{"compound": "amorphous Ga-Zn oxide (Ga:Zn = 2:1)", "system": "O atom (bonded to 3 Ga; 2.76 Å from the defect) at an O vacancy holding one H (charge -1; as H on metal; the missing O was bonded to 2 Ga and 1 Zn; nearest metals Ga at 1.4 Å, Zn at 1.8 Å, Ga at 2.2 Å, Ga at 3.1 Å and Ga at 3.2 Å)", "method": "LAK on r2SCAN geometries", "remark": "such values missed their lab check; a learned potential made the glass; metals trap two of the electrons", "¹⁷O C_Q [MHz]": 5.60}
{"compound": "amorphous HfO2 with 6.7 F atoms/nm²", "system": "surface Hf atom (bonded to 2 O and 5 F; 1.9 Å below the adsorbate-free surface's top heavy atom) beside intact adsorbed HfCl4, 0.84 nm⁻² coverage", "method": "r2SCAN ΔSCF on r2SCAN+rVV10 geometries", "remark": "its lab check passed, but had no case like this; one small patch, and a learned potential made the glass; the surface is metastable, as it has a lower form; its calibration, in a metal, may not carry over; a bond of the surface opens; less sure for a transition metal in a compound", "Hf 4f7/2 BE (vs. E_vac of the adsorbate-free surface, one-point calibration to experiment) [eV]": 23.51}
{"compound": "H/Si(001)-(2×1) surface", "system": "reaction GeH3SiH3(g) + H* → SiH3* + GeH4(g) (exchange with a surface group; the molecule's Si atom gives one of its own H atoms to the leaving group, and takes the surface's) at a surface Ge atom next to Si, cell area 2.36 nm²", "method": "HSE06-D3(BJ)//r2SCAN+rVV10", "remark": "its k-points omit Γ, so the gap may be too wide", "theoretical HOMO–LUMO gap of the thin slab before reaction (including surface states) [eV]": 2.42, "top of the slab's occupied states referenced to vacuum before the step [eV]": -5.61, "slab LUMO energy relative to vacuum before the reaction step [eV]": -3.20, "theoretical thin-slab E_g at the TS including surface states [eV]": 2.40, "theoretical thin-slab band gap including surface states after the reaction and removal of any gaseous product [eV]": 2.42, "position of the slab's highest filled level on the vacuum scale following the reaction and release of any volatile product [eV]": -5.62}
{"compound": "reactant complex of the gas-phase ligand exchange Cu(acac)2 + SiH(CH3)3 → CuH(acac) + Si(CH3)3(OC(CH3)(CHC(CH3)(O)))", "system": "doublet; acac: acetylacetonate", "method": "r2SCAN-D4//ωB97X-D3(BJ)", "remark": "not checked against measurements", "enthalpy change from the free reactants at 298 K [kJ mol⁻¹]": -23.5}
{"compound": "AuSn", "space_group": "P63/mmc", "system": "NiAs-type structure, in shear on (10-10) along [-12-10], other stresses relaxed", "method": "DFT-r2SCAN", "remark": "past the first instability in r2SCAN", "volume strain ε_V under 31.5% applied shear strain [%]": -0.4, "volume strain ε_V under 33.2% applied shear strain [%]": -0.2, "volume strain ε_V under 35% applied shear strain [%]": 0.1}
{"compound": "SiH3CH3 on Si-terminated tetragonal WSi2(112) with 18.5 preadsorbed W atoms per nm²", "system": "supercell area of 1.24 nm²", "method": "r2SCAN+rVV10//rev-vdW-DF2", "remark": "the same calculation in rev-vdW-DF2 missed its lab check on clean surfaces; an adsorbed state may be short-lived; it may split as it lands; the layer is metastable", "E_ad (negative = bound) [eV]": -3.17}
{"compound": "one Cs atom on a free-standing 1H-WSe2 sheet with an O impurity on one Se site of the upper surface", "system": "relaxed adsorption geometry, approach from above", "method": "r2SCAN+rVV10", "remark": "the spin state depends on the k-mesh", "Hirshfeld magnetic moment of Cs [Bohr magnetons]": 0.00, "total magnetisation [Bohr magnetons]": 1}
{"compound": "ZrO2 (zirconium(IV) oxide)", "space_group": "P21/c, no. 14", "system": "baddeleyite structure, a < b < c, β = 99°, (110)[00-1] shear, all other stress components relaxed", "method": "DFT-r2SCAN", "G (small strain) [GPa]": 80}